Q: What does HSE06 on r²SCAN geometries give for a Zn atom (bonded to 4 O; 3.41 Å from the defect) at interstitial H (charge -1; as H on metal; nearest metals Ga at 1.6 Å, Zn at 2.0 Å, Ga at 2.7 Å, Ga at 2.8 Å and Zn at 3.0 Å) in a-InGaZnO$_4$ obtained at a quenching rate of 3 K ps⁻¹ (remark: such values missed their lab check; a learned potential made the glass; usually not the lowest form at this charge; the sign means little, as η is near 1)?
A: The quadrupole coupling C_Q of ⁶⁷Zn is -34.0 MHz.

Q: What does optB88-vdW on rev-vdW-DF2 geometries give for an ordered monolayer of the aminosilane C8H21NSi (O-H* + R-SiMe2(NMe2) → O-SiMe2R* + HNMe2, R = butyl) on α-quartz SiO$_2$(0001) with a surface concentration of geminal silanols of 9.7 × 10¹⁴ cm⁻² (3.25 molecules per nm², 2 per cell) (remark: not checked against measurements)?
A: The reaction energy per molecule (from the uncoated surface and the gas, negative if favourable) is -0.72 eV.